Simulation summary

Formula, Space group, Method, Remark, net magnetization [μ_B/atom], experimental value
magnetite (Fe3O4), -, PBE+U, -, 0.57, saturation moment per atom = 0.6 μB (0 K)
Pd2HfIn, Fm-3m, LAK, -, 0.00, -
MgNi3C, Pm-3m, optB86b-vdW, -, 0.00, -
GdFeO3, Pnma, rev-vdW-DF2, in its own antiferromagnetic order, 0.00, "saturation moment per atom = 0.0098 μB (orthoferrite, in a saturating field, weak ferromagnetic moment of canted antiferromagnet)"
orthopyroxene MnGeO3, -, rVV10, in its own antiferromagnetic order, 0.00, -
MnWO4, P2/c, LAK, in its own antiferromagnetic order, 0.00, -
Cr2FeO4, #227, B3LYP, in its own antiferromagnetic order, 0.00, "saturation moment per atom = 0.12 μB (spinel, 4.2 K, at 10 kOe)"
CrBr3, #148, PBE+U, -, 0.75, saturation moment per atom = 0.75 μB (extrapolated to 0 K)